AMSET without the carriers' screening of phonons (r²SCAN's bands fitted to HSE06's, with spin-orbit coupling) run on stannite Cu2HgSiTe4 [I-42m] finished: relative contribution of polar optical phonons to hole scattering in the pure crystal at 300 K = 94 %, AMSET p-type PF_best/PF_worst at 300 K and the optimal doping for the best axis = 1.0, maximum p-type power factor along the best axis at 300 K from AMSET = 15.0 μW/(cm K²), hole conductivity σp from AMSET (10¹⁹ holes/cm³, 300 K) = 185 S/cm, hole mobility at p = 10¹⁹ cm⁻³ and 300 K (AMSET) = 115 cm²/Vs
AMSET without the carriers' screening of phonons (r²SCAN's bands fitted to HSE06's, with spin-orbit coupling) run on Cs2PdI2Cl4 [I4/mmm] finished: relative contribution of polar optical phonons to hole scattering in the pure crystal at 300 K = 97 %, AMSET p-type PF_best/PF_worst at 300 K and the optimal doping for the best axis = 15.0, maximum p-type power factor along the best axis at 300 K from AMSET = 7.7 μW/(cm K²), hole conductivity σp from AMSET (10¹⁹ holes/cm³, 300 K) = 6 S/cm, hole mobility at p = 10¹⁹ cm⁻³ and 300 K (AMSET) = 4 cm²/Vs